Calculated properties

rhombohedral SrSn2 (R-3m) was studied in r2SCAN meta-GGA, where its Bader partial charge averaged over Sr sites equals 1.38 e and its Bader partial charge averaged over Sn sites equals -0.69 e. orthorhombic CuAu2Al2 (Pmmn) was studied in r2SCAN meta-GGA, where its Bader partial charge averaged over Cu sites equals 0.20 e, its Bader partial charge averaged over Au sites equals -1.98 e and its Bader partial charge averaged over Al sites equals 1.87 e. Within r2SCAN+rVV10, ScSe2 (P-1) is found to have a Bader partial charge averaged over Sc sites of 1.79 e and a Bader partial charge averaged over Se sites of -0.89 e. monoclinic MnGa6 (P21/m) was studied in r2SCAN meta-GGA, where its Bader partial charge averaged over Mn sites equals 0.20 e and its Bader partial charge averaged over Ga sites equals -0.03 e. Within r2SCAN+rVV10, Ag3SAt (P21) is found to have a Bader partial charge averaged over Ag sites of 0.32 e, a Bader partial charge averaged over S sites of -0.70 e and a Bader partial charge averaged over At sites of -0.25 e. Within r2SCAN meta-GGA, monoclinic Ca3LaRh (C2/m) is found to have a Bader partial charge averaged over Ca sites of 0.96 e, a Bader partial charge averaged over La sites of 0.00 e and a Bader partial charge averaged over Rh sites of -2.89 e. Within r2SCAN+U+rVV10, triclinic ZnFe2(SO4)4·14H2O (P-1) is found to have a Bader partial charge averaged over Zn sites of 1.47 e, a Bader partial charge averaged over Fe sites of 2.06 e, a Bader partial charge averaged over H sites of 0.65 e, a Bader partial charge averaged over S sites of 4.09 e and a Bader partial charge averaged over O sites of -1.34 e. tetragonal Nb5MnRu10B4 (P4/m) was studied in r2SCAN meta-GGA, where its Bader partial charge averaged over Nb sites equals 1.35 e, its Bader partial charge averaged over Mn sites equals 0.64 e, its Bader partial charge averaged over Ru sites equals -0.63 e and its Bader partial charge averaged over B sites equals -0.28 e. trigonal Cs2LiNiI6 (P-3m1) was studied in r2SCAN+U+rVV10, where its Bader partial charge averaged over Cs sites equals 0.83 e, its Bader partial charge averaged over Li sites equals 0.90 e, its Bader partial charge averaged over Ni sites equals 0.76 e and its Bader partial charge averaged over I sites equals -0.55 e. Within r2SCAN meta-GGA, Sr5Ru2N6 (C2/c) is found to have a Bader partial charge averaged over Sr sites of 1.42 e, a Bader partial charge averaged over Ru sites of 0.91 e and a Bader partial charge averaged over N sites of -1.49 e. Within r2SCAN+rVV10, triclinic CsGe2SbCl8 (P-1) is found to have a Bader partial charge averaged over Cs sites of 0.89 e, a Bader partial charge averaged over Ge sites of 1.15 e, a Bader partial charge averaged over Sb sites of 1.69 e and a Bader partial charge averaged over Cl sites of -0.61 e. Within r2SCAN+rVV10, triclinic C12H12ClCuN4O4S4 (P-1) is found to have a Bader partial charge averaged over Cl sites of 3.29 e. HfNbB3 (Cmcm) was studied in r2SCAN meta-GGA, where its Bader partial charge averaged over Hf sites equals 1.72 e, its Bader partial charge averaged over Nb sites equals 1.07 e and its Bader partial charge averaged over B sites equals -0.93 e. Within r2SCAN meta-GGA, trigonal Gd6RuSi2S14 (P3) is found to have a Bader partial charge averaged over Gd sites of 1.94 e, a Bader partial charge averaged over Ru sites of 0.57 e, a Bader partial charge averaged over Si sites of 2.73 e and a Bader partial charge averaged over S sites of -1.26 e. orthorhombic GdScO3 (gadolinium scandate) (Imma) was studied in r2SCAN meta-GGA, where its Bader partial charge averaged over Gd sites equals 2.13 e, its Bader partial charge averaged over Sc sites equals 2.08 e and its Bader partial charge averaged over O sites equals -1.40 e. C3H8ON2 (Fdd2) was studied in r2SCAN+rVV10, where its Bader partial charge averaged over C sites equals 0.91 e, its Bader partial charge averaged over H sites equals 0.15 e, its Bader partial charge averaged over O sites equals -1.30 e and its Bader partial charge averaged over N sites equals -1.30 e. Within r2SCAN meta-GGA, hexagonal TiS (titanium monosulfide) (P63/mmc) is found to have a Bader partial charge averaged over Ti sites of 1.47 e and a Bader partial charge averaged over S sites of -1.47 e. Within r2SCAN+rVV10, hexagonal Ba2Sr3Bi3 (P63/mcm) is found to have a Bader partial charge averaged over Ba sites of 1.19 e, a Bader partial charge averaged over Sr sites of 1.26 e and a Bader partial charge averaged over Bi sites of -1.98 e. Within r2SCAN meta-GGA, trigonal Cs3KOs2O8 (P-3m1) is found to have a Bader partial charge averaged over Cs sites of 0.88 e, a Bader partial charge averaged over K sites of 0.88 e, a Bader partial charge averaged over Os sites of 2.29 e and a Bader partial charge averaged over O sites of -1.01 e. orthorhombic Ca5Te3O14 (Cmce) was studied in r2SCAN meta-GGA, where its Bader partial charge averaged over Ca sites equals 1.63 e, its Bader partial charge averaged over Te sites equals 3.45 e and its Bader partial charge averaged over O sites equals -1.32 e. K2Zr(AsO4)2 (P-3) was studied in r2SCAN meta-GGA, where its Bader partial charge averaged over K sites equals 0.89 e, its Bader partial charge averaged over Zr sites equals 2.79 e, its Bader partial charge averaged over As sites equals 2.84 e and its Bader partial charge averaged over O sites equals -1.28 e. monoclinic Sr6PdN (C2/m) was studied in r2SCAN+rVV10, where its Bader partial charge averaged over Sr sites equals 0.72 e, its Bader partial charge averaged over Pd sites equals -2.24 e and its Bader partial charge averaged over N sites equals -2.07 e. Within r2SCAN+rVV10, orthorhombic Sr3SiAs4 (Pnma) is found to have a Bader partial charge averaged over Sr sites of 1.42 e, a Bader partial charge averaged over Si sites of 1.09 e and a Bader partial charge averaged over As sites of -1.34 e. Within r2SCAN+U, TlPb2NpCl8 (P2/m) is found to have a Bader partial charge averaged over Tl sites of 0.77 e, a Bader partial charge averaged over Pb sites of 1.37 e, a Bader partial charge averaged over Np sites of 2.13 e and a Bader partial charge averaged over Cl sites of -0.70 e. orthorhombic CaGa2Te4 (Cccm) was studied in r2SCAN+rVV10, where its Bader partial charge averaged over Ca sites equals 1.51 e, its Bader partial charge averaged over Ga sites equals 0.70 e and its Bader partial charge averaged over Te sites equals -0.73 e. trigonal Tl3AgMn2Cl8 (P-3m1) was studied in r2SCAN+U+rVV10, where its Bader partial charge averaged over Tl sites equals 0.80 e, its Bader partial charge averaged over Ag sites equals 0.64 e, its Bader partial charge averaged over Mn sites equals 1.40 e and its Bader partial charge averaged over Cl sites equals -0.73 e. Within r2SCAN meta-GGA, orthorhombic Fe2CoAl (Pmmm) is found to have a Bader partial charge averaged over Fe sites of -0.28 e, a Bader partial charge averaged over Co sites of -1.10 e and a Bader partial charge averaged over Al sites of 1.67 e. Within r2SCAN meta-GGA, Ce3PN5 (I4/mcm) is found to have a Bader partial charge averaged over Ce sites of 1.98 e, a Bader partial charge averaged over P sites of 3.48 e and a Bader partial charge averaged over N sites of -1.88 e. Within r2SCAN+U, Rb2NaUBr6 (P21/c) is found to have a Bader partial charge averaged over Rb sites of 0.87 e, a Bader partial charge averaged over Na sites of 0.88 e, a Bader partial charge averaged over U sites of 2.02 e and a Bader partial charge averaged over Br sites of -0.77 e. monoclinic CsPuVSe4 (P21/m) was studied in r2SCAN+rVV10, where its Bader partial charge averaged over Cs sites equals 0.81 e, its Bader partial charge averaged over Pu sites equals 1.70 e, its Bader partial charge averaged over V sites equals 1.37 e and its Bader partial charge averaged over Se sites equals -0.97 e. tetragonal RuPd12Pt3 (P4/mmm) was studied in r2SCAN meta-GGA, where its Bader partial charge averaged over Ru sites equals 0.44 e, its Bader partial charge averaged over Pd sites equals 0.02 e and its Bader partial charge averaged over Pt sites equals -0.24 e. Within r2SCAN+rVV10, monoclinic Ga2SnCl8 (C2/m) is found to have a Bader partial charge averaged over Ga sites of 1.65 e, a Bader partial charge averaged over Sn sites of 1.39 e and a Bader partial charge averaged over Cl sites of -0.59 e.